compound	symmetry	functional	result
As3 Ga6 In1 P4	#160	PET-OMat-S (machine-learned potential)	shear modulus (Hill average) 39.69 GPa; Young's modulus (Hill average) 98.77 GPa; elastic constant C11 123.0 GPa; elastic constant C12 37.10 GPa; elastic constant C13 30.81 GPa; elastic constant C33 136.2 GPa
Be1 Mg2 Se1 Te2	#44	SevenNet-0+D3(BJ) (machine-learned potential)	shear modulus (Hill average) 12.85 GPa; Young's modulus (Hill average) 35.49 GPa; Poisson's ratio (Hill average) 0.381; longitudinal speed of sound in a polycrystal 4.034 km/s; transverse speed of sound in a polycrystal 1.772 km/s; elastic Debye temperature 199.8 K
HfFeIr2	P4/mmm	MACE-MPA-0 (machine-learned potential)	shear modulus (Hill average) 95.76 GPa; Young's modulus (Hill average) 249.6 GPa; elastic constant C11 299.3 GPa; elastic constant C12 147.6 GPa; elastic constant C13 182.3 GPa; elastic constant C33 282.2 GPa
Hf3 Ir6 Lu1 Y2	#71	MACE-MPA-0 (machine-learned potential)	shear modulus (Hill average) 32.16 GPa; Young's modulus (Hill average) 90.67 GPa; Poisson's ratio (Hill average) 0.410; longitudinal speed of sound in a polycrystal 3.740 km/s; transverse speed of sound in a polycrystal 1.463 km/s; elastic Debye temperature 185.7 K